{"compound": "AlH2I* → AlHI* + H* on Mo(110)", "method": "harmonic transition-state theory on optB88-vdW//rev-vdW-DF2", "remark": "the same calculation in rev-vdW-DF2 missed its lab check on barriers", "log10 of the reaction probability per gas-surface collision at 300 °C": 0.0}